Calculated properties

Task: estimate the r²SCAN+rVV10 result for Bi10Te3 (R-3m).
Answer: interband ε2 (0.5 eV) 53, interband ε2 (0.75 eV) 40, interband ε2 (1 eV) 38, interband ε2 (1.25 eV) 41, interband ε2 (1.5 eV) 46 and interband ε2 (2 eV) 51

Q: What does r²SCAN+rVV10 give for Cl6HfK2 (P2_1/c)?
A: The electron density of states mass is 4.1 m_e, the effective density of conduction states at 300 K is 2.1e+20 per cm³, the distance to the next conduction band is 0.00 eV, the hole mass is 4.9 m_e, the hole density of states mass is 11 m_e and the effective density of valence states at 300 K is 9.7e+20 per cm³.

Task: estimate the DFT (r2SCAN) result for AlTi4N3 (P63/mmc).
Answer: elastic constant (C11) 437 GPa, elastic constant (C12) 108 GPa, elastic constant (C13) 108 GPa, elastic constant (C33) 395 GPa and elastic constant (C44) 170 GPa

Task: estimate the r²SCAN+rVV10 result for BiBrHgO2 (P2_1/m).
Answer: electron mass (at 4° from the normal to the bc plane) 0.44 m_e, electron mass (along b) 1.1 m_e and electron mass (at 4° from c) 1.2 m_e

Task: estimate the DFT (r2SCAN) result for AlNiY (P-62m).
Answer: permittivity at 633 nm (ε1) 2.9 and permittivity at 633 nm (ε2) 22

Q: What does r²SCAN+rVV10 give for Cl3DyTb (C2/m)?
A: The electron mass (along b) is 0.87 m_e, the electron mass (at 8° from c) is 1.4 m_e and the electron mass (at 8° from the normal to the bc plane) is 5.5 m_e.

Task: estimate the DFT (r2SCAN) result for Mn4P6N12S (I-43m).
Answer: net moment 0.00 μB per atom

Q: What does DFT (r2SCAN) give for Rh2SnAs (Pmn21)?
A: The reflectance (450 nm) is 48 %, the reflectance (550 nm) is 49 %, the reflectance (633 nm) is 52 % and the reflectance (650 nm) is 52 %.

Task: estimate the DFT (r2SCAN) result for CaIrLaZn (Amm2).
Answer: volume 24.6 Å³ per atom

Task: estimate the DFT (r2SCAN) result for Sc4RuZnGa2 (R-3m).
Answer: volume 17.9 Å³ per atom

Q: What does DFT (r2SCAN) give for HfCuGa2 (Cmcm)?
A: The plasma frequency is 3.85 eV, the rms Fermi velocity is 4.59 ×10⁵ m/s, the resistivity times mean free path is 16.3 ×10⁻¹⁶ Ω m², the lowest plasma frequency is 3.61 eV, the highest plasma frequency is 3.99 eV and the resistivity times mean free path along best axis is 15.5 ×10⁻¹⁶ Ω m².

Task: estimate the r²SCAN+U+rVV10 result for Cl9Cs3HgMn2 (R-3m).
Answer: energy above hull 9 meV/atom, density 4.05 g/cm³ and formation energy with spin-orbit coupling -1.788 eV/atom

Q: What does DFT (r2SCAN) give for CoIr3 (Imm2)?
A: The volume is 13.6 Å³ per atom.

Q: What does DFT (r2SCAN) give for Ba3Ga2Ge4 (C2/m)?
A: The mean Bader basin volume (Ba) is 28.8 Å³, the mean Bader basin volume (Ga) is 24.5 Å³ and the mean Bader basin volume (Ge) is 28.8 Å³.

Task: estimate the r²SCAN+rVV10 result for Ag2BiGeTe4 (I-42m).
Answer: wavelength (dip in reflectance) 500 nm and reflectance (dip in reflectance) 31 %

Q: What does DFT (r2SCAN) give for TlHCO2 (Pnna)?
A: The field gradient Vzz (C) is 4.14 ×10²¹ V/m², the field gradient's asymmetry (C) is 0.42, the field gradient Vzz (O) is -11.8 ×10²¹ V/m², the field gradient's asymmetry (O) is 0.50, the quadrupole coupling size (O) is 7.28 MHz and the highest NQR line (O) is 2.09 MHz.